First-principles data

Cr at the Σ7 (321)/[-111] symmetric tilt GB in bcc Mo, solute on the Mo site 3.3 Å away from the interface plane, boundary area of 0.93 nm² per solute atom / r2SCAN (remark: this method missed its lab check) / segregation energy ΔE_seg from a bulk Mo substitutional site (negative if bound): -0.01 eV
hexagonal gallium(II) sulfide [P6_3/mmc, no. 194], isostructural with β-GaS, [0001] tensile strain under uniaxial stress conditions / r2SCAN+rVV10 (remark: the structure may change to another form before the highest stress) / minimum eigenvalue of the acoustic tensor at 6.2% tensile strain: 0.7 GPa
α-cristobalite SiO2(101) with 4.9 single silanols per nm², band of the Si-O stretch of OH bonded to Si (mixed with the bend of OH bonded to Si; motion of the slab's own bonds; 5 modes per cell) at the reacting site before the step O-H* + Hf(MeCp)2Me(OMe) → O-Hf(MeCp)2(OMe)* + CH4, 1.6 nm² cell / PBEsol / bond length averaged over the stretching bonds: 1.641 Å
O_i near the a-Al2O3/a-InGaZn4O7 interface, 4.3 Å into the amorphous InGaZn4O7 from interface 1, bonded to 1 Ga + 1 In + 2 Zn at charge 0, bonded to 2 Al + 1 In + 1 Zn at charge -2, Fermi level at the VBM of amorphous InGaZn4O7, against O2 molecules / r2SCAN (remark: one site in one model; its depth differs with its charge; not checked against measurements) / ΔHf (q = -1): 2.03 eV
tetragonal strontium titanate, substitutional silver on the titanium site, total magnetic moment 2 μB for q = -1 and 1 μB for q = -2 / DD-r2SCAN (remark: depends on the cell's size; may include a distortion of the host itself) / (-1/-2) level relative to the valence band maximum: 1.81 eV / (-1/-2) level's depth below the conduction band minimum: 1.94 eV
NbC [Fm-3m], dissolved Ta, rich limits set by the pure elements or spontaneous vacancies, ignoring other compounds / r2SCAN (remark: this method missed its lab check; this route is in doubt) / equilibrium Ea for Nb-vacancy-assisted diffusion from the ground-state site, Nb-rich: 8.22 eV / activation energy for Nb-vacancy-mediated diffusion at equilibrium under C-rich conditions, referenced to the most stable site: 8.16 eV
cubic aluminum antimonide [F-43m, no. 216], silver interstitial / HSE06 (remark: a lower state may be missing; the guest may have taken a host atom's site; spin-orbit coupling matters here, and is left out; less sure for a partly filled d or f shell; a charge may not be stable; this method missed its lab check) / (0/-1) level relative to the valence band maximum: 1.37 eV / (0/-1) level's depth below the conduction band minimum: 0.39 eV
a-In–Ga–Zn–O with cation ratio In:Ga:Zn = 5:1:6, O atom (bonded to 1 In and 3 Zn at 1.92 to 2.14 Å), quenched structure 7, no defects / r2SCAN (remark: such values missed their lab check; a learned potential made the glass; the sign means little, as η is near 1) / ¹⁷O quadrupole coupling constant (C_Q): -1.95 MHz / asymmetry parameter of the nuclear quadrupole interaction: 0.95